Simulation summary

compound, symmetry, case, functional, remark, result
"Si–O bond scission of Si(OH)2–O by HF together with H3PO4 in water, cyclic Si(OH)2O(SiH2O) (cluster model for strained SiO2)", -, "3 further explicit waters, etchant at 1 mol/L, its parts already together, associative path", r2SCAN-D4/SMD//B3LYP-D4, this method missed its lab check, "Δ‡G at 25 °C (greatest increase from the reactants or any preceding local minimum) 13.6 kJ/mol; log₁₀(k_TST/s⁻¹) per bond (25 °C, [preassociated etchant] = 1 M) 10.4"
O vacancy in the vicinity of the a-HfO2/a-La2O3 interface, -, "0.5 Å into the amorphous HfO2 from interface 1, at a site bonded to 2 Hf + 2 La", HSE, one site in one model; this method missed its lab check, "effective electron correlation energy, U_eff, of the defect in charge state 0 0.67 eV; effective electron correlation energy, U_eff, of the defect in charge state -1 0.12 eV"
"MoF6 on the 2×1 Ge(100) surface, each dimer half OH- and half H-terminated, with the OH ends all on one side of the row", -, "coverage 0.78 per nm², intact", r2SCAN+rVV10, "the gap nearly closes, so it's sensitive to the cell and method", shortest Mo(adsorbate)-O(surface) bond length 2.12 Å; shortest H···F hydrogen-bond distance (surface O-H donor) 2.01 Å; largest change in Mo-F bond length on adsorption 0.104 Å
RhAl, Pm-3m, "in shear on (110) along [001], other stresses relaxed", r²SCAN, -, ε⊥ (normal to the slip plane) at shear strain γ = 1.4% 0.0 %; ε⊥ (normal to the slip plane) at shear strain γ = 3.5% 0.2 %; ε⊥ (normal to the slip plane) at shear strain γ = 7% 0.7 %; ε⊥ (normal to the slip plane) at shear strain γ = 10.5% 1.4 %; ε⊥ (normal to the slip plane) at shear strain γ = 14% 2.5 %; ε⊥ (normal to the slip plane) at shear strain γ = 17.5% 3.6 %
HfO2, Pca21, "Mg on Hf's site next to Ta on Hf's site, charge -2, spin 1/2, about C1 symmetry, nucleus: Ta with 7 O at 1.94 to 2.40 Å, part of the defect and with the most spin", r2SCAN on HSE06 geometries, "transition-metal guests' couplings missed their lab check; the electron may be partly the host's own; the orbital term is left out, and may be large; the isotropic part lacks core polarization; in a test radical the isotropic part was over 25% off the all-electron value", axial component b of the ¹⁸¹Ta hyperfine tensor (A∥ = A_iso + 2b) -59.0 MHz
bare β-Si3N4(10-10), -, "Si atom (bonded to 3 C and Cl) of intact adsorbed SiMe3Cl, coverage 0.76 per nm²", HSE06 ΔSCF on r2SCAN+rVV10 geometries, "its lab check passed, but had no case like this; at best metastable, as a reacted form is lower", "Si 2p3/2 BE (vs. E_vac of the adsorbate-free surface, one-point calibration to experiment) 107.85 eV; Si 2p3/2 relative binding energy (substrate line set to zero) 0.41 eV"
a single Cl adatom on Re(0001), -, -, RPBE, not checked against measurements, Eb of the adatom relative to the free atom (negative = bound) -3.403 eV
SiHCl3 adsorbed on Si-terminated CoSi2(111) precovered with 4.0 (Cp) per nm², -, 1.49 nm² cell, rev-vdW-DF2, this method missed its lab check on clean surfaces; the layer has a lower arrangement that the search missed; the clean surface's cell may differ in width, adsorption energy penalty vs. the clean surface (positive = weaker binding) -0.05 eV